DFT results

melilite-type CoBa2Si2O7(1 0 1) surface, terminated by O (out of SiO3), with Ba, SiO2 (out of SiO3) and Co beneath by r2SCAN+U → sphere-integrated magnetic moment of the topmost cobalt atoms 2.42 Bohr magnetons